| Formula | Space group | Method | Remark | Result |
|---|---|---|---|---|
| ZrH3 | #223 | DFT-r2SCAN | - | magnetic moment per atom 0.00 μB per atom |
| cubic RbCaF3 (100) on top of cubic SrTiO3 (100) | - | r²SCAN+rVV10 with HSE06 band edges | - | valence band offset (film relative to the substrate) -2.72 eV; conduction band offset (film relative to the substrate) 2.67 eV |
| Si0.125Ge0.875/Si0.84375Ge0.15625 heterostructure on Si(001) | - | HSE06 with spin–orbit coupling | - | conduction band offset (second layer relative to the first layer) -0.286 eV; valence band offset (first layer relative to the second layer) 0.753 eV; calculated energy gap of the first layer 0.534 eV; calculated energy gap of the second layer 1.00 eV |
| (10-10)-oriented Y3P surface | #194 | DFT-PBEsol | - | electron work function 3.42 eV |
| Ba3Cd2As2F4 | #139 | r²SCAN+rVV10 | - | modulus of rigidity 29 GPa; Young's modulus (Y) 75 GPa |
| P63/mmc Ho(10-10) on P63mc BeO(10-10) | - | r²SCAN+rVV10 with HSE06 band edges | this method failed a lab check: a barrier's change between two metals on one substrate; 4f levels left out | electron Schottky barrier 4.16 eV; hole Schottky barrier 5.43 eV |
| PtSTe/PtTe2 vdW heterojunction | - | r²SCAN+rVV10 with HSE06 band edges | this method failed a lab check: barrier for holes | valence band offset (bottom layer relative to the top layer) 0.507 eV |
| amorphous Ta0.6Si0.4O2.3 on GaN | - | r²SCAN with hybrid band edges | a learned potential made the glass; this method failed a lab check: barrier for electrons | electron barrier height 1.82 eV |